Simulation summary

Within r²SCAN+rVV10, the reaction Mo(PhEt)2 → Mo(PhEt)* + PhEt (with further changes of bonds; Mo(PhEt)2 = bis(ethylbenzene)molybdenum) on Si(100)-(2×1) with H-Si-Si-H surface dimers (one H per dimer atom) (1.18 nm² cell) (remark: this method missed its lab check on barriers; a lower path may exist; a structure isn't fully relaxed; from a constrained structure, not a true saddle) is found to have an apparent activation energy relative to the separated reactants of 1.50 eV.

the reaction CHCHCCHCHCHC* → CCHCHCHC* + C2H2* on Rh(111) was studied in rev-vdW-DF2 (remark: not checked against measurements), where its surface reaction energy ΔE, each adsorbate in its own cell equals -0.01 eV.

Within HSE06-D3//r²SCAN+rVV10, PH3 on AlN(0001) terminated by a 3:1 mix of NH2 and NH3 on the top Al atoms (coverage 1.00 per nm², intact) (remark: not checked against measurements; the slab has an unscreened polarization field) is found to have a ΔE_ads (negative means binding) of -0.26 eV.

Within GGA-PBEsol, pseudomorphic Al/Zr(0001) (remark: the same calculation in r2SCAN+rVV10 missed its lab check on wetting) is found to have an incremental formation energy per atom of layer 1 vs. unstrained bulk metal (negative values indicate wetting) of -0.44 eV, an energy change per atom on transferring metal from its unstrained bulk to monolayer 2 of 0.08 eV, an energy change per atom on transferring metal from its unstrained bulk to monolayer 3 of 0.03 eV, a change in surface energy on adding the first monolayer, relative to the bulk metal of -0.80 J m⁻², an average energy per atom to desorb the whole first monolayer as free atoms of 4.25 eV and a subsurface burial energy of the first monolayer, per atom (negative if burial is favored) of 0.09 eV.

Within harmonic transition-state theory on RPBE//rev-vdW-DF2, Al(C2H5)3_ads → Al(C2H5)2_ads + C2H5_ads on the Al/Sc-terminated (111) face of Al3Sc (areal density of preadsorbed Sc = 10.3 nm⁻²) (1.16 nm² cell) (remark: the saddle has no imaginary mode on a rigid slab; the surface itself rearranges; the program warned about an electronic state; may be too fast, as any rise to the separated fragments isn't counted) is found to have a base-10 logarithm of the reactive sticking coefficient at 300 °C of 0.0.

Within RPBE//r²SCAN+rVV10, the reaction Ir(hfac)* → Ir(hfac)(g) at the added Ir atom (originally bonded to 3 Ir) on Ir(111) with an adatom (1.59 nm² cell) (remark: not checked against measurements) is found to have an E_des of the etch product of 4.08 eV.

HF + GeH(GeH3)2(SiH3) → GeHF(GeH3)(SiH3) + GeH4 (in water) (undissociated molecules at 1 mol/L in pure water, no explicit solvent) was studied in DLPNO-CCSD(T)/CBS//B3LYP-D4 plus ωB97M-V/SMD solvation (remark: checked against only a few measurements; the continuum hydrates HF too weakly), where its reaction free energy at 25 °C equals -2.2 kJ mol⁻¹.

Within PBEsol on r²SCAN+rVV10 geometries, a free-standing (101) film of 5 cation layers cut from tetragonal (P42/nmc) HfO2 (indexed on a 3.6 × 3.6 × 5.2 Å cell, at -3% biaxial strain, bare) (remark: not checked against measurements) is found to have an E_surf (mean of both faces, relative to the equally strained crystal) of 1.2 J m⁻², a total energy referenced to the zero-strain bulk monoclinic phase (space group P21/c) of 436.8 meV per cation, an E_rel of the parent bulk at equal strain (ref. unstrained bulk m-phase, P21/c) of 127.2 meV per cation and an absolute value of the vacuum-level discontinuity across the film of 0.00 eV.

Within PBEsol (partly with r²SCAN force constants) + T-matrix and Boltzmann transport, the point defect Er_Mg in rock-salt MgO (charge +1, no free-carrier scattering, 1e20 defects/cm³) (remark: the same calculation in r2SCAN missed its lab check on dopants that give free carriers; the defect's scattering is probably a little low) is found to have a κL (300 K, boundary MFP 20 nm) of 16.2 W/(m K), a κL (300 K, boundary MFP 100 nm) of 23.9 W/(m K) and a κL (300 K, boundary MFP 1000 nm) of 30.1 W/(m K).

Within r²SCAN-D4/SMD//B3LYP-D4, H2O + Si(GeH3)4 → Si(OH)(GeH3)3 + GeH4 (in water) (undissociated molecules at 1 mol/L in pure water, no explicit solvent) (remark: checked against only a few measurements) is found to have a reaction free energy at 25 °C of -36.6 kJ mol⁻¹.

B2 ZrRu (Pm-3m) (r2SCAN structure) was studied in r²SCAN + Boltzmann transport with a constant mean free path (remark: not checked against measurements), where its Δρ⊥/ρ0 (orbital, averaged over three axes, Bλ = 100 T·nm) equals 0.87 %, its Δρ⊥/ρ0 (orbital, averaged over three axes, Bλ = 1000 T·nm) equals 36 %, its longitudinal orbital MR (three-axis average, field × mean free path = 100 T nm) equals 0.055 % and its longitudinal orbital MR (three-axis average, field × mean free path = 1000 T nm) equals 1.1 %.

Within PBE0-D3(BJ)//ωB97X-D3(BJ), the gas-phase dissociative ionization e⁻ + TiCl3(OSiMe3) → TiCl2(OSiMe3)⁺ (rearranged) + Cl + 2 e⁻ (remark: not checked against measurements) is found to have a thermochemical onset at 0 K of 11.46 eV.

Within LAK ΔSCF on r²SCAN geometries, an O atom (neighbours In at 2.10 Å (which has 5 O), Zn at 2.14 Å (4 O), In at 2.16 Å (5 O), In at 2.20 Å (6 O); 2.87 Å from the defect) at an O vacancy holding one H (charge +1; as H on metal; the missing O was bonded to 2 In and 2 Zn; nearest metals In at 2.1 Å, Zn at 2.2 Å, In at 2.5 Å, Zn at 2.7 Å and Zn at 2.7 Å) in a-In-Zn-O (cation ratio In:Zn = 1:3) (remark: not checked against measurements; a learned potential made the glass; without the cell's charged background, about 0.2 eV higher per unit of positive charge) is found to have a XPS chemical shift ΔEb of the O 1s level relative to its mean in the defect-free film of 0.21 eV.

Within r²SCAN-D4//ωB97X-D3(BJ), gaseous Mo(OMe)3⁻ (triplet, anion of: trimethoxomolybdenum) (remark: the singlet is spin-contaminated, so the true gap is probably about twice this) is found to have a singlet–triplet electronic energy gap (ES − ET) of 0.40 eV.

Within r²SCAN+rVV10, the reaction N-H* + Hf(NO3)4 → N-Hf(NO3)3* + HNO3 at a full inhibitor layer of acetic acid (bound by AcOH + NH2* → C2H3O2* + NH3; 4.3 per nm²), less one molecule per cell, on a-Si3N4 with 4.3 NH2/nm² and 4.3 NH/nm² (1.16 nm² cell) (remark: one patch of a glass that a learned potential made; the slab has a lower form) is found to have a net Bader charge of the reacting N atom at the TS of -2.12 e, a net Bader charge of the reacting H atom at the TS of 0.58 e, a net Bader charge of the reacting Hf atom at the TS of 2.71 e and a net Bader charge of the reacting O atom at the TS of -0.66 e.

Within r²SCAN, interstitial nickel diffusion in wurtzite GaN (path: the lowest for long-range travel within one plane, charge +2) (remark: a rival form or path lies close; the supercell may bias an open shell's anisotropy; not checked against measurements) is found to have an Em(ΔV/V0 = -1.5%, hydrostatic strain) of 1.688 eV, an Em(ΔV/V0 = +1.5%, hydrostatic strain) of 1.419 eV, a hopping barrier for (001) biaxial strain of +2% of 1.376 eV, a minimum hopping barrier among orientations at ε = -1% under uniaxial stress σ ∥ [100] of 1.542 eV and a minimum hopping barrier among orientations at ε = +1% under uniaxial stress σ ∥ [100] of 1.514 eV.